First-principles data

## Li2RuTaO6 (Pc, no. 7), (010)-oriented surface
r2SCAN results
surface energy: 1.34 J/m2

## NiAlAsSe (P3m1, no. 156)
r2SCAN+rVV10 results
volume: 17.9 Å³/atom

## FrBiPo2 (R-3m, no. 166)
r2SCAN+rVV10 results
volume: 44.0 Å³/atom

## SrFe2O5 (C2/m)
r2SCAN+U results
density: 4.74 g/cm³
energy above competing phases: 54 meV/atom
states at Fermi level: 0.20 per eV per atom

## Na2FeI4 (Amm2, no. 38)
r2SCAN+U+rVV10 results
density: 4.27 g/cm³
energy above competing phases: 92 meV/atom

## CaMg5Zn3P6 (P31m)
r2SCAN results
volume: 18.9 Å³/atom

## MnPdGa (P6_3/mmc, no. 194), (10-13)-oriented surface
r2SCAN results
work function: 4.23 eV

## Bi2B9S9 (P-3m1, no. 164), NSP calculation
r2SCAN+rVV10 results
volume: 17.3 Å³/atom

## Cr3Ni3Pd (P4/mmm)
r2SCAN results
energy above competing phases: 39 meV/atom
cohesive energy: 4.08 eV/atom
states at Fermi level: 0.86 per eV per atom

## CaMo4Au2 (R3m, no. 160)
r2SCAN results
density: 10.37 g/cm³
energy above competing phases: 293 meV/atom
cohesive energy: 4.53 eV/atom
states at Fermi level: 0.59 per eV per atom

## Sc2CrMoN5 (P3m1, no. 156)
r2SCAN results
net magnetic moment: 0.00 μB/atom

## Li6Ba3Fe3Al3As8P (Pmmn, no. 59)
r2SCAN results
computed band gap: 0.00 eV